Within r2SCAN+rVV10, CF2(ads) on bare monoclinic-phase WO3(001) (coverage 0.92 × 10¹⁴ cm⁻², molecular state) (remark: a self-trapped state could be lower; the gap nearly closes, so it's sensitive to the cell and method) is found to have a nonlocal dispersion term of the adsorption energy of -0.23 eV, a zero-point energy change on adsorption of 0.15 eV and a highest harmonic wavenumber of the adsorbate of 1200 cm-1.